According to HSE06 (relaxed in HSE06), F on O's site in amorphous In-Ga-Zn oxide (In:Ga:Zn = 3:1:1) (at an O site originally bonded to Zn at 1.92 Å, In at 2.06 Å, In at 2.08 Å) (remark: a learned potential made the glass; not checked against measurements; one site in one model; the ion has left its site, so it's more like an interstitial near a neutral vacancy) has a transition level ε(+/−) measured down from the CBM of -0.48 eV.
According to r2SCAN, a-InGaZnO (In:Ga:Zn = 1:3:6) with one O atom replaced by F (at an O site originally bonded to Zn at 1.92 Å, Zn at 1.97 Å, Ga at 2.03 Å, In at 2.23 Å) (remark: a learned potential made the glass; not checked against measurements; one site in one model; the ion has left its site, so it's more like an interstitial near a neutral vacancy; a lower form of another sort isn't counted) has a transition level ε(+/−) measured down from the CBM of -0.57 eV.
According to HSE06, O interstitial in low-density amorphous InGaZnO4 (5.53 g/cm³) (at a site where it rests at charge 0 as a peroxide ion, with O bonded to Zn at 2.06 Å, Ga at 2.23 Å, In at 2.43 Å, and O bonded to Zn at 2.03 Å, In at 2.19 Å) (remark: a learned potential made the glass; not checked against measurements, and a related check on crystals missed; the RPA puts such levels lower in energy; one site in one model) has a transition level ε(0/2−) measured down from the CBM of 0.91 eV.
According to HISS, V_O in a-In-Zn-O (In:Zn = 1:3) (mean over samples) (remark: a learned potential made the glass; not checked against measurements; some of its traps are shallow in r2SCAN, and may ionise in a larger cell) has an E_C − ε(+2/0) with each charge state at its lowest-energy site of -0.08 eV.
At the HSE06 level, a-InGaZnO (In:Ga:Zn = 2:2:1) with one O atom replaced by Cl (at an O site originally bonded to In at 2.21 Å, In at 2.23 Å, In at 2.29 Å, In at 2.44 Å) (remark: a learned potential made the glass; not checked against measurements; one site in one model) shows a transition level ε(+/−) measured down from the CBM of -0.64 eV.
According to HISS, (O2)_i in amorphous In–Ga–Zn–O (In:Ga:Zn = 3:1:2) (at a site beside a void where it rests at charge 0 as a triplet O2 molecule, with O bonded to Zn at 2.48 Å, and O bonded to In at 2.46 Å) (remark: a learned potential made the glass; not checked against measurements, and a related check on crystals missed; one site in one model) has a transition level ε(0/2−) measured down from the CBM of 1.25 eV, a transition level ε(0/−) measured down from the CBM of 1.42 eV and a transition level ε(−/2−) measured down from the CBM of 1.08 eV.
According to r2SCAN, hydrogen interstitial defect in amorphous In-Ga-Zn oxide of metal composition In:Ga:Zn = 2:1:1 (171-atom sample no. 8) (remark: a learned potential made the glass; not checked against measurements; the RPA puts such levels lower in energy) has an E_CBM − ε(+1/-1) for the lowest-energy site at each q (hydride only at q = -1) of -1.28 eV.
According to HSE06, one N atom replacing one O atom in amorphous In-Zn oxide (In:Zn atomic ratio 1:5) (mean over 5 sites with 4 Zn around the replaced O) (remark: a learned potential made the glass; not checked against measurements, and a related check on crystals missed; the RPA puts such levels lower in energy) has a transition level ε(+/−) measured down from the CBM of 0.57 eV.
At the HSE06 level, interstitial O in amorphous Ga-Zn oxide (Ga:Zn = 1:5) (at a site where it rests at charge 0 as a peroxide ion, with O bonded to Zn at 1.93 Å, Zn at 2.08 Å, and O bonded to Zn at 1.94 Å, Zn at 1.98 Å) (remark: a learned potential made the glass; not checked against measurements, and a related check on crystals missed; a single hole may be bound too weakly; one site in one model; a lower form of another sort isn't counted) shows a transition level ε(0/−) measured down from the CBM of 0.50 eV and a transition level ε(0/−) measured from the VBM of 2.02 eV.
At the DD-PBE0 level, the +2 charge state of a peroxide created by self-trapping of holes in a-In-Ga-O (In-to-Ga ratio of 1 to 5) (on atoms within a few Å of an O site at the top of the valence band, originally bonded to Ga at 1.77 Å, Ga at 1.81 Å) (remark: a learned potential made the glass; not checked against measurements, and a related check on crystals missed; one site in one model) shows a transition level ε(2+/0) measured down from the CBM of 2.49 eV and a transition level ε(2+/0) measured from the VBM of 1.49 eV.
According to DD-PBE0, a substitutional chlorine impurity (Cl_O) in amorphous Ga2O3 (at an O site originally bonded to Ga at 1.83 Å, Ga at 1.91 Å, Ga at 1.92 Å) (remark: a learned potential made the glass; not checked against measurements; one site in one model; the ion has left its site, so it's more like an interstitial near a neutral vacancy) has a transition level ε(+/−) measured down from the CBM of 0.57 eV.
According to r2SCAN, (O2)_i in amorphous In–Ga–Zn–O (In:Ga:Zn = 1:1:2) (at a site beside a void where it rests at charge 0 as a triplet O2 molecule, with O bonded to no metal, and O bonded to no metal) (remark: a learned potential made the glass; not checked against measurements, and a related check on crystals missed; one site in one model; includes a lasting rearrangement of the glass) has a transition level ε(0/2−) measured down from the CBM of 0.60 eV and a transition level ε(−/2−) measured down from the CBM of 0.87 eV.
According to HISS, a-InGaZnO (In:Ga:Zn = 2:3:1) with one O atom replaced by F (at an O site originally bonded to Ga at 1.83 Å, In at 2.01 Å, In at 2.33 Å) (remark: a learned potential made the glass; not checked against measurements; one site in one model; the ion has left its site, so it's more like an interstitial near a neutral vacancy) has a transition level ε(+/−) measured down from the CBM of 0.28 eV.
According to HISS, a-InGaZnO (In:Ga:Zn = 5:1:6) with one O atom replaced by F (at an O site originally bonded to Zn at 1.99 Å, In at 2.05 Å, Zn at 2.12 Å, In at 2.31 Å) (remark: a learned potential made the glass; not checked against measurements; one site in one model; includes a lasting rearrangement of the glass) has a transition level ε(+/−) measured down from the CBM of -1.02 eV.
At the DD-PBE0 level, one Cl atom replacing one O atom in amorphous In-Zn oxide (In:Zn atomic ratio 1:2) (at an O site originally bonded to Zn at 1.95 Å, Zn at 2.03 Å, In at 2.12 Å, In at 2.51 Å) (remark: a learned potential made the glass; not checked against measurements; one site in one model; includes a lasting rearrangement of the glass) shows a transition level ε(+/−) measured down from the CBM of -0.58 eV.
At the r2SCAN level, interstitial O in non-crystalline In-Ga oxide of metal ratio In:Ga = 3:1 (at a site where it rests at charge 0 as a peroxide ion, with O bonded to In at 2.13 Å, In at 2.32 Å, In at 2.38 Å, and O bonded to In at 2.14 Å, In at 2.15 Å) (remark: a learned potential made the glass; not checked against measurements, and a related check on crystals missed; a single hole may be bound too weakly; one site in one model; includes a lasting rearrangement of the glass) shows a transition level ε(0/−) measured down from the CBM of 0.72 eV, a transition level ε(−/2−) measured down from the CBM of 0.74 eV, a transition level ε(0/−) measured from the VBM of 0.55 eV and a transition level ε(−/2−) measured from the VBM of 0.52 eV.
According to HISS, the +2 charge state of a peroxide created by self-trapping of holes in a-In-Zn-O (In-to-Zn ratio of 1 to 1) (mean over sites at the top of the valence band) (remark: a learned potential made the glass; not checked against measurements, and a related check on crystals missed) has a transition level ε(2+/0) measured down from the CBM of 1.61 eV and a transition level ε(2+/0) measured from the VBM of 1.24 eV.
At the DD-PBE0 level, a-InGaZnO (In:Ga:Zn = 2:1:2) with one O atom replaced by N (at an O site originally bonded to Ga at 1.80 Å, Zn at 1.96 Å, In at 2.10 Å) (remark: a learned potential made the glass; not checked against measurements, and a related check on crystals missed; one site in one model) shows a transition level ε(+/−) measured down from the CBM of 1.21 eV and a transition level ε(+/−) measured from the VBM of 1.89 eV.
According to r2SCAN, hydrogen interstitial defect in amorphous In-Ga-Zn oxide of metal composition In:Ga:Zn = 10:1:1 (mean over samples) (remark: a learned potential made the glass; not checked against measurements; the RPA puts such levels lower in energy; some of its traps are shallow in r2SCAN, and may ionise in a larger cell) has an E_C − ε(+1/-1) with each charge state at its lowest-energy site of -1.20 eV.
At the DD-PBE0 level, one N atom replacing one O atom in amorphous In-Ga oxide (In:Ga atomic ratio 1:2) (at an O site originally bonded to Ga at 1.85 Å, In at 2.12 Å, In at 2.19 Å, Ga at 2.21 Å) (remark: a learned potential made the glass; not checked against measurements, and a related check on crystals missed; a single hole may be bound too weakly; one site in one model; a lower form of another sort isn't counted) shows a transition level ε(+/0) measured down from the CBM of 0.45 eV, a transition level ε(0/−) measured down from the CBM of 3.34 eV, a transition level ε(+/0) measured from the VBM of 3.47 eV and a transition level ε(0/−) measured from the VBM of 0.58 eV.
At the HISS level, N on O's site in amorphous Ga-Zn oxide (Ga:Zn = 1:2) (at an O site originally bonded to Ga at 1.83 Å, Ga at 1.85 Å, Zn at 1.99 Å) (remark: a learned potential made the glass; not checked against measurements, and a related check on crystals missed; a single hole may be bound too weakly; one site in one model) shows a transition level ε(+/0) measured down from the CBM of 2.05 eV, a transition level ε(0/−) measured down from the CBM of 1.93 eV, a transition level ε(+/0) measured from the VBM of 1.64 eV and a transition level ε(0/−) measured from the VBM of 1.76 eV.
At the HSE06 (relaxed in HSE06) level, interstitial O in non-crystalline In-Zn oxide of metal ratio In:Zn = 2:1 (at a site where it rests at charge 0 as a peroxide ion, with O bonded to In at 2.11 Å, In at 2.23 Å, and O bonded to Zn at 1.97 Å, In at 2.20 Å) (remark: a learned potential made the glass; not checked against measurements, and a related check on crystals missed; the RPA puts such levels lower in energy; one site in one model) shows a transition level ε(0/2−) measured down from the CBM of 0.38 eV.
According to DD-PBE0, self-trapped holes (a peroxide at charge +2) in amorphous In-Ga-Zn oxide (In:Ga:Zn = 2:1:3) (on atoms within a few Å of an O site at the top of the valence band, originally bonded to Zn at 1.89 Å, Zn at 1.92 Å, Zn at 1.96 Å, In at 2.11 Å) (remark: a learned potential made the glass; not checked against measurements, and a related check on crystals missed; one site in one model) has a transition level ε(2+/0) measured down from the CBM of 1.56 eV and a transition level ε(2+/0) measured from the VBM of 1.45 eV.
According to r2SCAN, one F atom replacing one O atom in amorphous In-Zn oxide (In:Zn atomic ratio 5:1) (at an O site originally bonded to Zn at 2.07 Å, In at 2.16 Å, In at 2.19 Å, In at 2.33 Å) (remark: a learned potential made the glass; not checked against measurements; one site in one model; in a larger cell the conduction band may take its electrons; includes a lasting rearrangement of the glass) has a transition level ε(+/−) measured down from the CBM of -1.22 eV.